Computed values

1. ordered ZnS0.5Se0.5 (P-4m2, tetragonal): GLLB-SC hole mass (harmonic mean over directions) 0.333 m_e
2. Cd6TeS3Se2 (Cm, monoclinic): DFT-PBE (remark: doubtful) hole mass (harmonic mean over directions) 0.253 m_e
3. Ge2SSe (Pmn21), +1.6% biaxial strain in the (010) plane, other dimensions held: rev-vdW-DF2 hole mass (harmonic mean over directions) 0.389 m_e, energy relative to the unstrained cell 3.081 meV/atom, mean in-plane stress, positive in tension 1.465 GPa
4. diindium trioxide (In2O3) (R-3, rhombohedral): BLYP+D3(BJ) (remark: doubtful) hole mass (harmonic mean over directions) 2.259 m_e
5. hafnium(IV) silicate (HfSiO4) (P21/c, monoclinic): TASK hole mass (harmonic mean over directions) 1.538 m_e
6. ZrPCl (P-4m2, tetragonal), at 2 GPa: vdW-DF-cx hole mass (harmonic mean over directions) 0.938 m_e
7. chromium disilicide (CrSi2) (P6422, hexagonal), uniaxial [0001] strain of -1.2%: DFT-PBEsol hole mass (harmonic mean over directions) 1.050 m_e, energy relative to the unstrained cell 2.147 meV/atom, uniaxial stress, positive in tension -4.926 GPa; vs measured: unstrained CrSi2 (C40, P6222): hole mass 3.2 m_e (density-of-states)
8. Lu2CH2 (I-4m2, tetragonal), at the lattice parameters of Y2CH2: DFT-PBEsol hole mass (harmonic mean over directions) 0.484 m_e
9. ordered In0.5Al0.5Se0.5Te0.5 (P3m1, trigonal), (0001) plane strained biaxially by -0.8%: DFT (LDA) hole mass (harmonic mean over directions) 0.289 m_e, energy relative to the unstrained cell 1.044 meV/atom, mean in-plane stress, positive in tension -0.726 GPa
10. ordered Cs0.5Li0.5NbO3 (R3, rhombohedral): DFT (LDA) (remark: doubtful: this method may have relaxed the cell to another structure than the given one) hole mass (harmonic mean over directions) 3.572 m_e
11. tetrachlorotitanium (TiCl4) (P2/c, monoclinic), at the lattice parameters of HfCl4: DFT (r2SCAN) (remark: doubtful) hole mass (harmonic mean over directions) 2.271 m_e
12. AlSb (F-43m), +3% biaxial strain in the (110) plane, other dimensions held: DFT-PBE hole mass (harmonic mean over directions) 0.123 m_e, energy relative to the unstrained cell 19.31 meV/atom, mean in-plane stress, positive in tension 3.169 GPa; vs measured: unstrained AlSb (F-43m): hole mass 0.4 m_e (mean value)
13. Ga3PAsSb (Imm2, orthorhombic): DFT (r2SCAN) hole mass (harmonic mean over directions) 0.122 m_e
14. SnC7 (P-43m, cubic), at the lattice parameters of GeC7: LAK hole mass (harmonic mean over directions) 0.351 m_e
15. B6N5As (R32, rhombohedral), at 3 GPa: GFN1-xTB (tight binding) hole mass (harmonic mean over directions) 0.697 m_e
16. ordered Cd0.5Zn0.5Te (P3m1, trigonal): GLLB-SC hole mass (harmonic mean over directions) 0.235 m_e
17. ordered ScIn0.5Ga0.5O3 (R3, rhombohedral), (0001) plane strained biaxially by -0.75%: DFT-PBE (remark: doubtful) hole mass (harmonic mean over directions) 1.924 m_e
18. GaAl3O6 (Cm), +1.5% biaxial strain in the (001) plane: DFT-PBEsol (remark: doubtful) hole mass (harmonic mean over directions) 4.463 m_e
19. YSc2GaN4 (Cm, monoclinic), at 16 GPa: GLLB-SC hole mass (harmonic mean over directions) 0.599 m_e
20. ordered In1.5Ga0.5O3 (R3, rhombohedral): DFT-PBEsol (remark: doubtful) hole mass (harmonic mean over directions) 1.661 m_e
21. NaTlO (P63mc, hexagonal), (0001) plane strained biaxially by -0.5%: DFT-PBEsol hole mass (harmonic mean over directions) 1.505 m_e, energy relative to the unstrained cell 0.406 meV/atom, mean in-plane stress, positive in tension -0.465 GPa
22. InB5N6 (P-62m, hexagonal), at 2 GPa: r2SCAN+D3(BJ) (remark: doubtful) hole mass (harmonic mean over directions) 0.729 m_e
23. elemental selenium (Se) (P3121, trigonal): PBE+D3(BJ) hole mass (harmonic mean over directions) 0.238 m_e; vs measured: hole mass 1.4 m_e (trigonal, density-of-states)
24. ordered Ge0.125Si0.875C (R3m, rhombohedral), (0001) plane strained biaxially by -0.8%: r2SCAN+rVV10 hole mass (harmonic mean over directions) 0.584 m_e, energy relative to the unstrained cell 2.611 meV/atom, mean in-plane stress, positive in tension -5.062 GPa
25. potassium hexabromoselenate(IV) (K2SeBr6) (Fm-3m, cubic), uniaxial [111] strain of +1%: PBE+D3 (remark: doubtful) hole mass (harmonic mean over directions) 1.067 m_e
26. ordered K0.5Li0.5MnO2 (Pmm2, orthorhombic): DFT-PBEsol (remark: doubtful) hole mass (harmonic mean over directions) 2.963 m_e
27. ZrTiN2O (Cc, monoclinic), (001) plane strained biaxially by -2%: DFT (r2SCAN) hole mass (harmonic mean over directions) 1.669 m_e
28. MgZn2O3 (Imm2): DFT (r2SCAN) (remark: doubtful) hole mass (harmonic mean over directions) 0.779 m_e
29. rock-salt AgCl (Fm-3m), +3% shear strain between [001] and [110]: DFT-PBE (remark: doubtful) hole mass (harmonic mean over directions) 0.732 m_e
30. BaSrZr2O6 (P4/mmm), +1.8% shear strain between [100] and [001]: DFT-PBEsol (remark: doubtful) hole mass (harmonic mean over directions) 1.227 m_e
31. Ge2COS (Cc, monoclinic), (001) plane strained biaxially by -0.75%: DFT-PBEsol hole mass (harmonic mean over directions) 1.602 m_e
32. Pb3Zn2S3Se2 (R3m), on the lattice of Cd3Zn2S3Se2: DFT (LDA) (remark: doubtful: a control may not isolate what it is meant to, or may not be quite as described) hole mass (harmonic mean over directions) 0.626 m_e